{"compound": "alpha-gallium sesquioxide (0001)", "system": "11.2 Å slab", "method": "HSE06@PBE", "computed smallest direct gap [eV]": 4.580, "experimental value": "bulk Ga2O3 (α (corundum), R-3c): smallest direct gap 5.3 eV"}